Computed values

Task: estimate the PBE result for Ni1 Pd1 Se1 Te1 (P3m1, trigonal).
Answer: atomic volume 18.9 A^3/atom

Q: What does PBEsol give for the (10-10) surface plane of Cl1 N1 Ti2 (P-3m1, trigonal) (7.9-Å-thick slab)?
A: The mean nearest-neighbour distance is 2.136 Å, the geometric slab thickness excluding atomic radii is 10.07 Å and the minimum distance between any two atoms is 2.019 Å.

Task: estimate the PBE result for hexagonal VB2.
Answer: ρλ along the c-axis 6.296 10⁻¹⁶ Ω m²

Q: What does LDA (VWN) give for the (110) surface plane of In1 P1 (12.6-Å-thick slab)?
A: The theoretical E_gap is 0.84 eV.
In the lab, bulk In1 P1 (F-43m) shows a band gap of 1.42 eV.